Simulation summary

## rhombohedral HfSi4C5 [#160]
GGA-PBE results
remark: doubtful: it includes the strain energy of another functional's geometry
E_f: -0.17 eV per atom

## PbCdTe2 [P3m1]
GGA-PBEsol results
volume per atom: 39.5 Å³ per atom

## CoC2N2S2, two-dimensional structure, uniaxially strained in-plane by +3%, normal to a shortest lattice vector
GGA-PBE results
maximum spin magnetic moment on a single atom: 0.780 Bohr magnetons
strain energy: 7.601 meV/atom
uniaxial stress (tension positive): 3.039 N/m

## cubic CeCuBi [#216], fixed CePdBi cell
GGA-PBE results
magnetization M: 0.31 μ_B/atom

## W5MoN6 [P-6m2]
GGA-PBEsol results
volume per atom: 10.1 Å³ per atom

## Cs2ClBr [P4/mmm], +3% biaxial strain in the (001) plane, other dimensions held
PBEsol+D3(BJ) results
hole conductivity effective mass (directional harmonic mean): 0.978 mₑ
strain energy: 8.241 meV/atom
mean in-plane stress (negative in compression): 1.295 GPa

## C14 ZrMn2 [#194], treated as non-magnetic
GGA-PBEsol results
unit cell dimension a: 4.853 Å
lattice parameter c: 8.073 Å
density: 8.111 g/cm^3
average nearest-neighbor distance: 2.552 Å
expt.: ZrMn2 (hexagonal, P63/mmc): a = 5.039, c = 8.24 Å

## hexagonal zinc germanium nitride (ZnGeN2) [#187]
r2SCAN+rVV10 results
computed electronic band gap: 0.00 eV
expt.: ZnGeN2 (orthorhombic, Pna21): band gap 3.3 eV (direct)

## orthorhombic TaOS [#65]
vdW-DF-C09 results
volume per atom: 15.1 Å³ per atom

## HgGeSe2 [Pmn21]
HSE results
computed Eg^dir: 1.089 eV

## rock-salt SnSe [Fm-3m]
DFT-LDA results
E_f: -0.39 eV per atom
expt.: SnSe (Pnma): formation enthalpy -21.7 kcal/mol (298 K, hot-zone calorimetry)

## hexagonal Ir2GaSn [#187]
GGA-PBEsol results
E_f: -0.18 eV per atom

## BiScO3 [R3c]
GGA-PBEsol results
E_f: -2.43 eV per atom

## tetragonal FePtNi6 [#123]
GGA-PBEsol results
volume per atom: 11.1 Å³ per atom

## monoclinic ordered MoVS3.5Se0.5 [#6], uniaxial [001] strain of -2%
PBE+D3(BJ) results
d_max from V to its first coordination shell: 2.347 Å
⟨ε⊥⟩: 0.115 %

## monoclinic Mg10TlGa [#5]
GGA-PBE results
E_f: -0.03 eV per atom